Computed values

Mg$_6$Zr$_2$NbPb$_3$ (space group C2/m) by MS-B86bl -> DOS near E$_F$ (about ±0.4 eV) 0.537 states/eV per atom